Simulation summary

With LDA, we obtain for B2 TiRu [Pm-3m] (+2.25% shear strain between [001] and [110]) a density of states within about 0.2 eV of the Fermi level of 0.257 states/eV per atom, a mean Fermi velocity of 7.480 10⁵ m/s, an energy relative to the unstrained cell of 1.984 meV/atom and a shear stress of 2.063 GPa.
With revM11, we obtain for AsNO [#24] a theoretical band gap of 9.34 eV.
Calculations on Nb4C2SeSTe2 [#8] with rev-vdW-DF2 yield a theoretical band gap of 0.00 eV.
With vdW-DF-C09, we obtain for KTaO3 [#221] (+2.4% uniaxial strain along [001]) an energy relative to the unstrained cell of 9.140 meV/atom and a uniaxial stress, positive in tension of 9.345 GPa.
With LDA, we obtain for Cu2GaBSe4 [#82] a volume of 18.6 Å³ per atom.
Calculations on LaGe2TaO8 [#82] with r2SCAN+D3(BJ)-ATM yield a formation energy of -2.57 eV per atom.
Calculations on FeRu3Al8 [#71] with LDA yield a volume of 13.1 Å³ per atom.
Calculations on YRuIn5 [#123] with HISS+SOC yield a volume of 22.5 Å³ per atom.